Calculated properties

Crystal & Space group & System & Method & Remark & Result \\
\hline
CrAsS₄ & C2/m & (313̄) facet, terminated by S (out of CrAsS₄) over CrAsS₃ (out of CrAsS₄) and CrAsS₄, from the bulk band edges & r2SCAN+rVV10 & - & electron affinity 5.5 eV \\
Zr₅Ti₇O₂₄ & Pc & - & r2SCAN with HSE06 band edges & only lower bounds & p type limit above valence band 1.81 eV \\
Ba2Bi3 & Immm & (011) surface, ending in Bi over Ba & r2SCAN+rVV10 & - & tensile surface stress averaged over directions 0.7 N/m \\
double perovskite Ba₂ZnMoO₆ & - & (100) facet, terminated by half a layer of Ba over O, from the bulk band edges & HSE06 & - & electron affinity 1.4 eV \\
LiPd₂Tl & I4/mmm & (101) facet, terminated by half a layer of Li over Pd & r²SCAN & - & work function 3.3 eV \\
La₃AgGeS₇ & P6₃ & (112̄0) facet, terminated by La over S, from the bulk band edges & HSE06 & - & electron affinity 2.0 eV \\
YV₀.₂₅Fe₀.₇₅O₃ & Pnma & random solid solution & r2SCAN+U & - & volume 11 Å³/atom \\
Lu₃B₅O₁₂ & Pmna & Luᵢ defect, at the allowed chemical potentials that minimize its formation energy & r2SCAN with HSE06 band edges & - & formation energy with Fermi level at valence band top (charge -3) 31.26 eV \\
HfZrO4 & Pc & Mg on Hf's site, an ordered alloy & PBE0 & the host may rearrange around Mg_Hf(0) & transition level above valence band (0/-1) 1.39 eV \\
Ba5Mo2O10 & Cc & (010) surface, ending in half a plane of Ba4O2 over O & r2SCAN+U & - & outer atoms move out from slab middle (O) -0.16 Å \\
CaAl₂O₄ (monocalcium aluminate) & P2₁/m & Li_Ca defect & r2SCAN with HSE06 band edges & further charges may be stable & emission width at 300 K (electron capture at charge 0) 0.76 eV \\
ordered GaSb₀.₅P₀.₅ & I4̄2d & (101) facet, terminated by Ga over P, from the bulk band edges & HSE06 & - & ionization potential 5.5 eV \\
β-silicon nitride & P6₃/m & Va_N–C_Si center & PBE0 & C_Si–v_N can rearrange into a lower defect & binding energy (positive if they attract) (C_Si(0) + v_N(+3) → C_Si–v_N(+3)) 3.21 eV; binding energy (positive if they attract) (C_Si(0) + v_N(+1) → C_Si–v_N(+1)) 2.74 eV; binding energy (positive if they attract) (C_Si(0) + v_N(0) → C_Si–v_N(0)) 2.48 eV; binding energy (positive if they attract) (C_Si(0) + v_N(-1) → C_Si–v_N(-1)) 1.82 eV; binding energy (positive if they attract) (C_Si(-1) + v_N(-1) → C_Si–v_N(-2)) 2.22 eV \\
BaSr₂O₃ & Immm & (010) facet, terminated by BaSr₂O₃ over BaSr₂O₃, from the bulk band edges & HSE06 & - & ionization potential 4.1 eV \\
chalcopyrite magnesium silicon arsenide & I4̄2d & Hᵢ defect & DD-RSH-CAM & - & transition level above valence band (+1/-1) 1.28 eV; transition level below conduction band (+1/-1) 0.65 eV \\
MgSb₂F₁₂ (magnesium hexafluoroantimonate) & C2 & - & HSE06 & - & calculated layer band gap 7.09 eV \\
alpha-NaFeO2 & R-3m & (10-17) surface, ending in half a plane of Na over O, from the bulk band edges & r2SCAN+U & - & ionization potential 4.0 eV \\
BaGa2As2 & P21/c & interstitial H, in the growth that favours it most & r2SCAN+rVV10 with HSE06 band edges & - & formation energy with Fermi level at valence band top (charge +1) 0.65 eV; formation energy with Fermi level at valence band top (charge 0) 2.21 eV; formation energy with Fermi level at valence band top (charge -1) 2.34 eV \\
BaLa₂Sc₂O₇ & P4₂/mnm & Zr_Sc defect, at the allowed chemical potentials that minimize its formation energy & r2SCAN with HSE06 band edges & further charges may be stable & formation energy with Fermi level at valence band top (charge +1) -4.08 eV; formation energy with Fermi level at valence band top (charge -1) 6.79 eV \\
triclinic silver dimolybdate & - & Nb_Mo defect, Wyckoff site 2i, x = 0.24, y = 0.73, z = 0.04 & HSE06 & - & transition level above valence band (0/-1) 0.62 eV; transition level below conduction band (0/-1) 2.47 eV \\
CuAlTeS & Cc & Va_S defect & r2SCAN with HSE06 band edges & - & zero phonon line (hole capture at charge -1) 1.42 eV; relaxation energy (hole capture at charge -1) 0.17 eV; mean phonon energy (hole capture at charge -1) 28 meV; lower bound on the Huang Rhys factor (hole capture at charge -1) 6.2; classical barrier to nonradiative capture (hole capture at charge -1) 2.25 eV; emission peak if radiative (hole capture at charge -1) 1.24 eV \\
LiBeP & P4/nmm & P vacancy & r2SCAN with HSE06 band edges & - & transition level above valence band (+1/0) 1.73 eV; transition level below conduction band (+1/0) 0.04 eV \\
rutile TiO2 & P42/mnm & Ga on Ti's site next to Nb on Ti's site & HSE06 & sensitive to the host's soft mode & net spin moment (charge +1) 1 μB; net spin moment (charge 0) 0 μB; net spin moment (charge -1) 1 μB \\
Mo₂FeB₂ (molybdenum iron boride) & P4/mbm & (100) facet, terminated by half a layer of Fe over B & r²SCAN & - & tensile surface stress averaged over directions 2.7 N/m \\